Computed values

1. triclinic YbS2Cl2 [P-1, #2]: r²SCAN+rVV10 magnetic moment at the Yb site 0.34 μB
2. SrScPuO6 [P-31c]: r2SCAN meta-GGA magnetic moment at the Pu site 1.15 μB, magnetic moment at the O site -0.06 μB
3. monoclinic K3LaPu2S6 [C2/m, #12]: r²SCAN+rVV10 magnetic moment at the Pu site 4.74 μB
4. tetragonal Rh2VAl [I4/mmm, #139]: r2SCAN meta-GGA magnetic moment at the V site 0.98 μB
5. triclinic C20H28Cl2CoN8O12 [P-1, #2]: r²SCAN+rVV10 magnetic moment at the Co site 2.57 μB
6. monoclinic Na3Fe2Cl8 [C2/m, #12]: r²SCAN+U+rVV10 magnetic moment at the Fe site 3.74 μB
7. monoclinic Fe3Ir [P2/m, #10]: r2SCAN meta-GGA magnetic moment at the Ir site 0.89 μB
8. monoclinic Tl3Cr2HfS6 [C2/m, #12]: r2SCAN meta-GGA magnetic moment at the Cr site 2.80 μB
9. orthorhombic NiAsS [Pmn21, #31]: r2SCAN meta-GGA magnetic moment at the Ni site 0.55 μB, magnetic moment at the S site 0.08 μB
10. monoclinic Li2CuUS4 [P2/m, #10]: r2SCAN meta-GGA magnetic moment at the Cu site -0.18 μB, magnetic moment at the U site 1.40 μB
11. Ba3Y2TcO9 [P-3m1]: r2SCAN meta-GGA magnetic moment at the Tc site 0.55 μB
12. triclinic AgCuPd2F8 [P-1, #2]: r2SCAN meta-GGA magnetic moment at the Ag site 0.09 μB, magnetic moment at the Cu site 0.73 μB
13. Sc12MgNi6 [Im-3]: r2SCAN meta-GGA magnetic moment at the Sc site 0.06 μB, magnetic moment at the Mg site 0.05 μB, magnetic moment at the Ni site 0.05 μB
14. tetragonal La2Fe2In [P4/mbm, #127]: r2SCAN meta-GGA magnetic moment at the La site -0.24 μB, magnetic moment at the Fe site 2.57 μB, magnetic moment at the In site -0.07 μB
15. orthorhombic PaNCl [Pmmn, #59]: r²SCAN+rVV10 magnetic moment at the Pa site 0.67 μB, magnetic moment at the N site -0.04 μB
16. monoclinic CuMgP4O12 [C2/c, #15]: r²SCAN+U magnetic moment at the Cu site 0.80 μB